DFT results

- In<sub>2</sub>Ni<sub>2</sub>Na (No. 12): r2SCAN meta-GGA elastic Debye temperature θ<sub>D</sub> 234.0 K
- HgTlSbBr<sub>6</sub> (No. 149): DFT (PBEsol) elastic Debye temperature θ<sub>D</sub> 94.60 K
- B6P5As (Cm): PET-MAD-S 1.6 (machine-learned potential) elastic Debye temperature θ<sub>D</sub> 949.7 K
- RhYH<sub>6</sub> (No. 166): DFT (PBEsol) elastic Debye temperature θ<sub>D</sub> 519.0 K
- CdZr<sub>2</sub>N (No. 63): r2SCAN meta-GGA elastic Debye temperature θ<sub>D</sub> 423.8 K
- TiHfO<sub>4</sub> (No. 65), using the HfGeO<sub>4</sub> cell parameters: HSE06 hybrid DFT elastic Debye temperature θ<sub>D</sub> 593.2 K
- InPd<sub>4</sub>Au (No. 65): HSE06 hybrid DFT (remark: doubtful: it relaxed to a cell whose proportions differ from the given one's by over 8%) elastic Debye temperature θ<sub>D</sub> 228.0 K
- PbB<sub>2</sub>HfO<sub>6</sub> (No. 148): r2SCAN meta-GGA elastic Debye temperature θ<sub>D</sub> 393.1 K
- PdZrGe (No. 186): PET-OMAD-S (machine-learned potential) elastic Debye temperature θ<sub>D</sub> 333.4 K
- Pd<sub>3</sub>Ta (No. 59): DFT (PBEsol) elastic Debye temperature θ<sub>D</sub> 331.8 K
- ScGaInAlN4 (Pm): DFT (PBEsol) elastic Debye temperature θ<sub>D</sub> 515.3 K
- Ir<sub>2</sub>MnHf (No. 225): r2SCAN meta-GGA elastic Debye temperature θ<sub>D</sub> 275.0 K
- MnCd<sub>4</sub>Se<sub>4</sub>Te (No. 82): r2SCAN meta-GGA elastic Debye temperature θ<sub>D</sub> 181.4 K
- Ba2AsH (P4/nmm): vdW-DF3-opt2 elastic Debye temperature θ<sub>D</sub> 208.8 K
- In3Al3P2Sb3As (P1): MACE-MPA-0 (machine-learned potential) elastic Debye temperature θ<sub>D</sub> 256.9 K
- MoNb (No. 12): HSEsol elastic Debye temperature θ<sub>D</sub> 380.7 K; vs lab value: Nb0.5Mo0.5 (alloy, bcc, Im-3m): Debye temperature 380 K (calorimetric)